DFT results

We ran r²SCAN+rVV10 on a surface Si atom (bonded to H and 3 Si; 1.5 Å below the adsorbate-free surface's top heavy atom) beside reacted SiHMe3 (split into C3H9FSi (with F from the slab, with no bond to the surface) and H (on Si)) on Si(100)-(2×1):F with F–Si–Si–F dimers (coverage 0.85 per nm²) (remark: other products may be lower) and found that its bond length Si-H is 1.49 Å, its shortest bond length Si-Si is 2.35 Å and its longest bond length Si-Si is 2.41 Å.